{"formula": "α-quartz SiO2", "sg": "P3221", "case": "interstitial Au", "xc": "HSE06", "minimum Au–O interatomic distance in charge state +2 [Å]": 2.03, "minimum Au–O interatomic distance in charge state +1 [Å]": 2.07, "minimum Au–Si interatomic distance in charge state -1 [Å]": 2.31}
{"formula": "orthorhombic BaIrIn2", "sg": "#63", "case": "r²SCAN geometry, a < c < b setting", "xc": "r2SCAN + spin-orbit coupling + Boltzmann transport with a constant relaxation time", "remark": "the same calculation in r2SCAN missed its lab check on Hall coefficients for a constant mean free path; a component's sign depends on the scattering that is assumed; so anisotropic that a polycrystal's value can lie far from the mean", "ordinary R_H at 295 K (H ∥ a, low-field limit, negative if electron-like) [×10⁻¹⁰ m³/C]": 4.35, "initial slope dρ_H/dB of the ordinary Hall resistivity for B ∥ b at 295 K (negative if electron-like) [×10⁻¹⁰ m³/C]": 5.47, "normal Hall coefficient at 295 K in a weak magnetic field parallel to c (negative for n-type conduction) [×10⁻¹⁰ m³/C]": 3.27, "ordinary Hall effect (OHE) coefficient averaged over orientations at 295 K (weak field, negative for electrons) [×10⁻¹⁰ m³/C]": 4.36}
{"formula": "adsorbate-free Ir(111)", "case": "surface Ir atom (bonded to 9 Ir, and to Mo of the adsorbate; 0.1 Å above the adsorbate-free surface's top heavy atom) beside the adsorbed product of the step MoO2Cl2 → MoO2Cl* + Cl*, at a coverage of 0.98/nm²", "xc": "r2SCAN+rVV10", "remark": "the product may have lower forms", "shortest Ir–Ir bond length [Å]": 2.65, "Ir-Ir bond length (max) [Å]": 2.84, "iridium–molybdenum bond distance to the adsorbate [Å]": 2.46}
{"formula": "a-Hf2Si2O5N2", "case": "reaction Si-N + H2O → Si-OH + H-N of one molecule with one Si-N bond, at one 1.69 Å bond picked as typical, with the attacked Si bonded to 3 O and 1 N, and the leaving N to 2 Si and 1 Hf at angles of 121° and 139° to the bond", "xc": "r2SCAN+rVV10", "remark": "not checked against measurements; a learned potential made the glass; other bonds change too; the search is unsure in glasses with a metal", "energy of the molecular precursor state relative to the gas-phase molecule plus the empty glass [eV]": -0.35}
{"formula": "adsorbate-free Ru(0001)", "case": "surface Ru atom (bonded to 9 Ru, and to Cl of the adsorbate; level with the adsorbate-free surface's top heavy atom; one of 4 alike) beside intact adsorbed NbCl5, at a coverage of 0.99/nm²", "xc": "r2SCAN+rVV10", "shortest Ru–Ru bond length [Å]": 2.57, "Ru-Ru bond length (max) [Å]": 2.76, "ruthenium–chlorine bond distance to the adsorbate [Å]": 2.54}
{"formula": "sixth transition state in the aqueous cleavage of the Si-N bond of Si(NH2)2(OH)-NHSiH3 (a cluster model of silicon nitride) by acetic acid", "case": "3 further explicit waters, etchant at 1 mol/L, associative path; at this point: H transfer", "xc": "ωB97M-V/SMD//B3LYP-D4", "WBI of the Si–N bond to the leaving group": 0.45, "partial charge on the central Si from IAO population analysis [e]": 1.75, "net atomic charge of the leaving N from IAO population analysis [e]": -0.94}
{"formula": "reaction CoCp(CO)2(g) + 2 AlH(CH3)2(g) → CoAl(s) + AlCp(g) + 1/2 C2H4(g) + 2 CO(g) + 3 CH4(g)", "xc": "r2SCAN+rVV10//rev-vdW-DF2", "remark": "this method missed its lab check, putting depositions too far uphill", "reaction energy (electronic) [eV]": -1.01, "Δ_rG at 200 °C, p_i = 1 bar for every gas [eV]": -2.59, "Δ_rG at 300 °C, p_i = 1 bar for every gas [eV]": -2.93, "Δ_rG at 400 °C, p_i = 1 bar for every gas [eV]": -3.26}
{"formula": "the gas-phase dissociative electron attachment e⁻ + AlMe(dmae) → AlMe + dmae⁻", "case": "dmae: 2-dimethylaminoethoxo", "xc": "ωB97M-V//ωB97X-D3(BJ)", "remark": "not checked against measurements", "thermodynamic threshold (T = 0 K) [eV]": 2.14}
{"formula": "reaction CHCCHCCH* → CHCCH* + CHC* on Si-terminated PtSi(011) (axes b < a < c)", "xc": "harmonic transition-state theory on optB88-vdW//rev-vdW-DF2", "remark": "the same calculation in rev-vdW-DF2 missed its lab check on barriers; a much lower path may exist", "log10 k_fwd (s⁻¹) at 200 °C": -9.4, "log10 k_fwd (s⁻¹) at 300 °C": -5.4, "log10 k_fwd (s⁻¹) at 400 °C": -2.5, "common logarithm of the rate constant of the back reaction in s⁻¹ per site, at 300 °C and unit coverages": -3.8}
{"formula": "β-Ga2O3", "sg": "C2/m", "case": "Al migration by the interstitial mechanism, path: the lowest for long-range travel along one line, charge +3", "xc": "HSE06", "remark": "a rival form or path lies close; not checked against measurements", "lowest eigenvalue of the saddle-point elastic dipole tensor relative to the orientation-averaged ground state (positive for lattice expansion) [eV]": -9.4, "intermediate principal value of the saddle-point elastic dipole tensor relative to the orientation-averaged ground state (positive = expansive) [eV]": 4.6, "maximum eigenvalue of the elastic dipole difference P_saddle − ⟨P_gs⟩, with ⟨ ⟩ the average over orientations (positive = expansive) [eV]": 5.5}
{"formula": "amorphous InGaZnO4 of low density (4.75 g/cm³)", "case": "O atom (bonded to 1 In and 3 Zn at 1.90 to 2.27 Å), defect-free, quenched sample 5", "xc": "r2SCAN", "remark": "such values missed their lab check; a learned potential made the glass", "C_Q(¹⁷O) [MHz]": -1.28, "EFG asymmetry parameter η": 0.63}
{"formula": "conversion of surface-bound cyclo[C(CC)CHCH(O)CHCHCH] to cyclo[C(CC)CCH(O)CHCHCH] by O adatoms, with OH* as co-product, on Mo(111)", "xc": "harmonic transition-state theory on optB88-vdW//rev-vdW-DF2", "remark": "the same calculation in rev-vdW-DF2 missed its lab check on barriers", "200 °C forward rate constant per site at unit coverages, log10(k/s⁻¹)": -2.4, "300 °C forward rate constant per site at unit coverages, log10(k/s⁻¹)": 0.3, "400 °C forward rate constant per site at unit coverages, log10(k/s⁻¹)": 2.2, "common logarithm of the rate constant of the back reaction in s⁻¹ per site, at 300 °C and unit coverages": 2.7}
{"formula": "gaseous Mg(O2CH)", "case": "name: (formato)magnesium", "xc": "B2GP-PLYP-D3(BJ)//ωB97X-D3(BJ)", "remark": "not checked against measurements", "IE_v [eV]": 7.14, "adiabatic IP [eV]": 7.01, "vertical electron affinity [eV]": 0.78, "EA_ad [eV]": 0.95, "anion vertical electron detachment energy (VEDE) [eV]": 1.13}
{"formula": "initially clean buckled-dimer Si(100)-p(2×2) with 13.5 F atoms added per nm²", "case": "one impact of a neutral 25 eV Ar atom, incident along the normal, aimed at a point 0.1 Å from the middle of the widest gap between the top atoms, on a line that passes 1.44 Å from F 0.5 Å below the top and 0.89 Å from Si 3.5 Å below the top, slab at 0 K", "xc": "r2SCAN molecular dynamics", "remark": "not checked against measurements; a longer run might end differently; one trajectory, not a mean", "number of the slab's bonds left broken (between the atoms that remain, after relaxing)": 0.00, "number of new bonds in the slab (between the atoms that remain, after relaxing)": 1}
{"formula": "Si30B8O72 model of borosilicate glass with four B for every 15 Si", "case": "reaction B-O + NH3 → B-NH2 + H-O of one molecule with one B-O bond, at one 1.36 Å bond picked for a low transition state, with the attacked B bonded to 3 O, and the leaving O to 1 B and 1 Si at an angle of 141° to the bond, before the molecule comes", "xc": "r2SCAN+rVV10", "remark": "the glass is a bond-switching model", "attacked-B Bader charge [e]": 2.43, "q_Bader(leaving O) [e]": -1.63}
{"formula": "hydroxylated anatase TiO2(001), with 4.7 terminal OH per nm²", "case": "C atom (bonded to H, O and 2 C) of intact adsorbed iPrOH, coverage 0.78 per nm²", "xc": "r2SCAN on r2SCAN+rVV10 geometries", "remark": "the real surface's full reconstruction is left out", "Q_Bader of C (ground state) [e]": 0.52, "Bader charge of C with the core hole (hole charge included) [e]": -0.62, "adsorbate's uptake of Bader electrons in response to core ionisation (overstates the charge transfer)": 0.12}
{"formula": "gas-phase reaction InMe3(PMe3) → InMe3 + PMe3", "xc": "PBE0-D3(BJ)", "remark": "this method missed its lab check", "DH_298 (bond dissociation enthalpy) [kJ mol⁻¹]": 73.3, "entropy change of the reaction at 298 K and 1 bar [J/(mol K)]": 152}
{"formula": "Ruddlesden-Popper Ba3Ti2O7", "case": "(001) film at 0% biaxial strain, space group Fmm2", "xc": "r2SCAN+rVV10", "remark": "not checked against measurements", "strain-induced energy change ΔE from the zero-stress state [meV per formula unit]": 0.3, "mean in-plane stress σ_∥ (tension positive) [GPa]": 0.0}
{"formula": "a-MgSiO3", "case": "reaction Si-O + H2O → Si-OH + H-O of one molecule with one Si-O bond, at one 1.55 Å bond picked for a low transition state, with the attacked Si bonded to 4 O, and the leaving O to 1 Si and 1 Mg at an angle of 151° to the bond, in the product", "xc": "r2SCAN+rVV10", "remark": "a learned potential made the glass; other bonds change too; the attacked bond doesn't fully break", "attacked-Si Bader charge [e]": 3.24, "q_Bader(leaving O) [e]": -1.47, "Bader charge of the oxygen from the molecule [e]": -1.48, "Bader charge on the transferred H atom [e]": 0.63}
{"formula": "1.5×10²¹ cm⁻³ Sn-doped Si3Ge (P-4m2 host, Ge-site dopant fraction 12.5%)", "case": "neutral dopants arranged periodically in an ordered alloy, fixed undoped r2SCAN cell, without spin-orbit interaction", "xc": "r2SCAN", "remark": "not checked against measurements", "ratio of doped to pristine conduction band velocity where E_F would lie with one electron per dopant, corrected for the array's zone folding": 1, "spectral weight of the unfolded conduction band at the level corresponding to one electron per dopant [%]": 98, "tin admixture in the conduction band at the level reached if each dopant gave one electron [%]": 4.7, "site-projected conduction-band weight (replaced atom, before doping, at the level reached with one electron per dopant) [%]": 4.4}
{"formula": "hydroxylated monoclinic HfO2(-111), with 2.3 terminal OH, 2.3 bridging OH and 2.3 H2O per nm²", "case": "surface Hf atom (bonded to 7 O; 2.6 Å below the surface's top heavy atom; one of 9 alike)", "xc": "PBEsol ΔSCF on r2SCAN+rVV10 geometries", "remark": "its lab check passed, but had no case like this; its calibration, in a metal, may not carry over; less sure for a transition metal in a compound", "hafnium 4f7/2 ionisation energy referred to the vacuum level and calibrated against one measured line [eV]": 20.68}
{"formula": "periodic stack of TiO2 and ZrO2 (100) layers sharing one rutile lattice", "case": "alternating 3 and 1 cation layers, zero stress, space group P2, axes of the ideal rutile cell", "xc": "PBEsol", "remark": "not checked against measurements; the cell is polar, so this may be a frozen ferroelectric's response; undoped rutile TiO2 comes out much too soft", "ionic polarisation (point-charge model, formal valences) [μC/cm²]": 23.6}
{"formula": "ethanethiol adsorbed on clean RuAl(110)", "case": "molecular adsorption, coverage 1.00 nm⁻²", "xc": "r2SCAN+rVV10", "remark": "at best metastable, as a reacted form is lower in r2SCAN+rVV10", "energy cost of deforming the surface to its adsorbed geometry [eV]": 0.21, "adsorbate strain energy (distortion/interaction analysis) [eV]": 0.03, "ΔE_int of the deformed adsorbate and slab [eV]": -2.09, "nonlocal vdW term of the adsorption energy [eV]": -0.35}
{"formula": "uncovered TiN(100) compared with amorphous SiO2 having an OH density of 4.1 nm⁻²", "case": "initial uptake of MoO2Br2 with no inhibitor, precursor partial pressure 10 Pa", "xc": "transition-state theory on rev-vdW-DF2//r2SCAN+rVV10 (no better than guessing on published processes)", "remark": "this method missed its lab check on sticking probabilities; first steps on ideal surfaces, not a film's selectivity; one patch of a glass that a learned potential made; the limits are for a further step that takes 1 s or no time; the slab has a lower form; this approach missed its lab check on selectivity; uptake on TiN(100) may be too high", "lower limit of lg(r_TiN(100)/r_SiO2) at 250 °C": 3.4, "lower limit of lg(r_TiN(100)/r_SiO2) at 400 °C": 3.8, "lower limit of lg(r_TiN(100)/r_SiO2) at 550 °C": 4.0, "upper limit of the common logarithm of the ratio of the uptake rate on the (100) surface of TiN to that on SiO2 at 250 °C": 6.5, "upper limit of the common logarithm of the ratio of the uptake rate on the (100) surface of TiN to that on SiO2 at 400 °C": 6.2, "upper limit of the common logarithm of the ratio of the uptake rate on the (100) surface of TiN to that on SiO2 at 550 °C": 6.0}
{"formula": "a-InGaZnO (In:Ga:Zn = 1:3:6)", "case": "Ga atom (bonded to 4 O at 1.79 to 1.88 Å), melt-quench model no. 2, without defects", "xc": "r2SCAN", "remark": "such values missed their lab check; a learned potential made the glass; the sign means little, as η is near 1", "⁷¹Ga quadrupolar coupling constant C_Q [MHz]": -13.3, "EFG asymmetry parameter η": 0.94}
{"formula": "m-zirconium(IV) oxide", "case": "Se dopant on an O site, 4e Wyckoff site with mixed coordination by zirconium (3) and oxygen (1), ⟨d⟩ = 2.21 Å over all neighbours", "xc": "r2SCAN with HSE06 band edges", "remark": "a charge may not be stable; the host's gap may be too narrow; the carriers probably lie mostly on the host's atoms", "transition level ε(2-/0) measured from the VBM [eV]": 5.17, "transition level ε(2-/0) measured down from the CBM [eV]": 0.04}
{"formula": "wurtzite Al0.75Sc0.25N co-doped with Zn (2.08% of cation sites) and Si (2.08% of cation sites)", "case": "fully relaxed, single Al34Sc12SiZnN48 SQS", "xc": "LDA", "remark": "the same calculation in r2SCAN+rVV10 missed its lab check", "ordinary component of the high-frequency dielectric tensor, E ⊥ c": 5.19, "ε∞ (E ∥ c)": 5.45}
{"formula": "Si (Fd-3m) with B on 1.85% of the Si sites (9.2×10²⁰ cm⁻³)", "case": "periodic array of neutral dopants, at the undoped r2SCAN lattice, no spin-orbit coupling", "xc": "LAK on r2SCAN geometries", "remark": "the same calculation in HSE06 missed its lab check", "computed hole-induced band gap change in the pristine host (jellium model, equal carrier density) [eV]": 0.019, "Drude effective mass of the pure host with as many valence-band holes on a homogeneous negative background [m0]": 0.389, "unscreened plasma frequency ħω_p (undoped host, same hole density, compensating jellium) [eV]": 1.80}
{"formula": "gaseous C2H8ClNOSi (SMILES C[N+]1(C)O[SiH2-]1Cl)", "case": "from the crystal with space group P-1, 2 formula units per primitive cell", "xc": "rev-vdW-DF2", "dipole moment [D]": 4.14, "lowest harmonic vibrational frequency [cm⁻¹]": 89, "⟨Si–Cl⟩ [Å]": 2.079, "⟨Si–O⟩ [Å]": 1.681, "⟨Si–N⟩ [Å]": 2.223}
{"formula": "amorphous oxide of In and Zn in the atomic ratio 1:2", "case": "In atom (bonded to 6 O at 2.07 to 2.60 Å), melt-quench model no. 1, without defects", "xc": "r2SCAN", "remark": "such values missed their lab check, which had only other elements; a learned potential made the glass", "¹¹⁵In nuclear quadrupole coupling constant (C_Q) [MHz]": 348, "EFG asymmetry parameter η": 0.42}
{"formula": "ZrSi2", "sg": "Cmcm", "case": "0.2 at.% excess Zr", "xc": "PBEsol + transition-state theory with r2SCAN vibrations", "remark": "the same calculation in r2SCAN missed its lab check on diffusion in compounds; a lower path may exist", "Arrhenius activation energy of the b-axis net-transport diffusion coefficient (not the tracer one) of Zr at 300 °C [eV]": 2.44, "log₁₀(D_b / cm² s⁻¹) for net Zr transport at 100 °C (non-tracer)": -37.7, "log₁₀(D_b / cm² s⁻¹) for net Zr transport at 300 °C (non-tracer)": -26.1, "log₁₀(D_b / cm² s⁻¹) for net Zr transport at 400 °C (non-tracer)": -22.9}
{"formula": "4H-carborundum", "sg": "#186", "case": "vacancy-assisted diffusion of substitutional Al on Si sites, path: the lowest for long-range travel within one plane, charge -1", "xc": "r2SCAN", "remark": "a rival form or path lies close; the pair may not be bound; the supercell may bias an open shell's anisotropy; not checked against measurements", "dE_m/dε for in-plane biaxial strain, (001) plane (ε > 0 in tension) [meV/%]": -314, "lowest (signed) strain coefficient of the migration energy among orientations, under uniaxial tension along [100] [meV/%]": -186, "maximum strain derivative of the migration barrier over orientations, uniaxial stress along [100] (tensile strain positive) [meV/%]": -26}